[B3LYP-D4/C-PCM] the first transition state in the aqueous cleavage of the Zr-N bond of ZrF3-NH2 (a cluster model of the oxidised surface of a nitride of Zr) by F⁻, 3 further explicit waters, etchant at 1 mol/L, a path on which the metal first binds the new group; at this point: Zr-F forms: Zr-N distance (bond to the leaving group) = 2.380 Å, magnitude of the imaginary frequency = 118 cm-1, Zr-F distance (forming bond) = 2.893 Å, angle between the forming bond and the bond to the leaving group = 64 degrees
[ωB97X-D3(BJ)] product complex of the gas-phase ligand exchange Zr(N(CH3)2)4 + AlH3 → ZrH(N(CH3)2)3 + AlH2(N(CH3)2), singlet state: Zr-N distance (bond that the reaction breaks) = 2.32 Å, Zr-N Mayer bond order (bond that the reaction breaks) = 0.44, Al-H distance (bond that the reaction breaks) = 4.27 Å, Al-H Mayer bond order (bond that the reaction breaks) = 0.00, Zr-H distance (bond that the reaction forms) = 1.89 Å, Zr-H Mayer bond order (bond that the reaction forms) = 0.96
[ωB97X-D3(BJ)] the gas-phase protolysis Zr(N(CH3)2)4 + CH3OH → Zr(N(CH3)2)3(CH3O) + HN(CH3)2: Zr-N distance (reacting bond in the first reactant) = 2.05 Å, Zr-N Mayer bond order (reacting bond in the first reactant) = 0.90, Hirshfeld charge on the Zr in the first reactant = 0.67 e, H-O distance (reacting bond in the second reactant) = 0.96 Å, H-O Mayer bond order (reacting bond in the second reactant) = 0.98
[B3LYP-D4/C-PCM] first transition structure for solution-phase (water) scission of the Zr–N linkage of ZrF3–NH2, a cluster model of an oxidised zirconium nitride surface, by HF, 3 further explicit waters, etchant at 1 mol/L, a path on which the metal first binds the new group; at this point: Zr-F forms and H transfer: Zr-N distance (bond to the leaving group) = 2.327 Å, magnitude of the imaginary frequency = 121 cm-1, Zr-F distance (forming bond) = 3.041 Å, angle between the forming bond and the bond to the leaving group = 146 degrees